Simulation summary

With PBEsol, harmonic, we obtain for H1 Hg1 Sb1 Sr1 (space group P3m1, No. 156) (element: Sr) a lowest ω_opt(Γ) (PBEsol, negative if imaginary) of 89 cm⁻¹, a highest Γ-point phonon frequency without LO-TO splitting (PBEsol) of 1167 cm⁻¹, a minimum phonon wavenumber over wave vectors that double the unit cell (DFT-PBEsol, negative when imaginary) of 21 cm⁻¹, a GGA-PBEsol frequency of the leading phonon instability (negative, 0 if absent) of 0 cm⁻¹, an ω_max (PBEsol phonons) of 1242 cm⁻¹ and a mean vibrational frequency calculated with the PBEsol functional of 259 cm⁻¹. With PBEsol, harmonic, we obtain for cubic antiperovskite Ba3BiN (element: Ba) a lowest ω_opt(Γ) (PBEsol, negative if imaginary) of -183 cm⁻¹, a highest Γ-point phonon frequency without LO-TO splitting (PBEsol) of 108 cm⁻¹, a minimum phonon wavenumber over wave vectors that double the unit cell (DFT-PBEsol, negative when imaginary) of -93 cm⁻¹, a GGA-PBEsol frequency of the leading phonon instability (negative, 0 if absent) of -183 cm⁻¹ and an ω_max (PBEsol phonons) of 329 cm⁻¹. Calculations on Bi1 H1 Hg1 Sr1 (space group P3m1, No. 156) (element: Sr) with PBEsol, harmonic yield a lowest ω_opt(Γ) (PBEsol, negative if imaginary) of 85 cm⁻¹, a highest Γ-point phonon frequency without LO-TO splitting (PBEsol) of 1168 cm⁻¹, a minimum phonon wavenumber over wave vectors that double the unit cell (DFT-PBEsol, negative when imaginary) of -11 cm⁻¹, a GGA-PBEsol frequency of the leading phonon instability (negative, 0 if absent) of -11 cm⁻¹ and an ω_max (PBEsol phonons) of 1233 cm⁻¹. Calculations on As1 Ba1 Rb1 (space group F-43m, No. 216) (element: Ba) with PBEsol, harmonic yield a lowest ω_opt(Γ) (PBEsol, negative if imaginary) of 83 cm⁻¹, a highest Γ-point phonon frequency without LO-TO splitting (PBEsol) of 115 cm⁻¹, a minimum phonon wavenumber over wave vectors that double the unit cell (DFT-PBEsol, negative when imaginary) of 46 cm⁻¹, a GGA-PBEsol frequency of the leading phonon instability (negative, 0 if absent) of 0 cm⁻¹, an ω_max (PBEsol phonons) of 144 cm⁻¹ and a mean vibrational frequency calculated with the PBEsol functional of 83 cm⁻¹. With PBEsol, harmonic, we obtain for Br6 Cs2 Hg1 Pd1 (space group I4/mmm, No. 139) (element: Cs) a lowest ω_opt(Γ) (PBEsol, negative if imaginary) of 21 cm⁻¹, a highest Γ-point phonon frequency without LO-TO splitting (PBEsol) of 242 cm⁻¹, a minimum phonon wavenumber over wave vectors that double the unit cell (DFT-PBEsol, negative when imaginary) of 20 cm⁻¹, a GGA-PBEsol frequency of the leading phonon instability (negative, 0 if absent) of 0 cm⁻¹, an ω_max (PBEsol phonons) of 249 cm⁻¹ and a mean vibrational frequency calculated with the PBEsol functional of 83 cm⁻¹. Calculations on I2 In1 Tl1 (space group Amm2, No. 38) (element: Tl) with PBEsol, harmonic yield a lowest ω_opt(Γ) (PBEsol, negative if imaginary) of 24 cm⁻¹, a highest Γ-point phonon frequency without LO-TO splitting (PBEsol) of 88 cm⁻¹, a minimum phonon wavenumber over wave vectors that double the unit cell (DFT-PBEsol, negative when imaginary) of 18 cm⁻¹, a GGA-PBEsol frequency of the leading phonon instability (negative, 0 if absent) of 0 cm⁻¹, an ω_max (PBEsol phonons) of 108 cm⁻¹ and a mean vibrational frequency calculated with the PBEsol functional of 54 cm⁻¹. Calculations on In1 P2 Rb1 S6 (space group P312, No. 149) (element: Rb) with PBEsol, harmonic yield a lowest ω_opt(Γ) (PBEsol, negative if imaginary) of 42 cm⁻¹, a highest Γ-point phonon frequency without LO-TO splitting (PBEsol) of 558 cm⁻¹, a minimum phonon wavenumber over wave vectors that double the unit cell (DFT-PBEsol, negative when imaginary) of 20 cm⁻¹, a GGA-PBEsol frequency of the leading phonon instability (negative, 0 if absent) of 0 cm⁻¹, an ω_max (PBEsol phonons) of 592 cm⁻¹ and a mean vibrational frequency calculated with the PBEsol functional of 232 cm⁻¹. Calculations on Ba1 In2 Te4 (space group I422, No. 97) (element: Ba) with harmonic phonons (PBEsol, with r2SCAN's Born charges) yield a lowest ω_opt(Γ) (PBEsol, negative if imaginary) of 29 cm⁻¹, a highest Γ-point phonon frequency without LO-TO splitting (PBEsol) of 188 cm⁻¹, a minimum phonon wavenumber over wave vectors that double the unit cell (DFT-PBEsol, negative when imaginary) of 26 cm⁻¹, a GGA-PBEsol frequency of the leading phonon instability (negative, 0 if absent) of 0 cm⁻¹, an ω_max (PBEsol phonons) of 189 cm⁻¹ and a mean vibrational frequency calculated with the PBEsol functional of 93 cm⁻¹.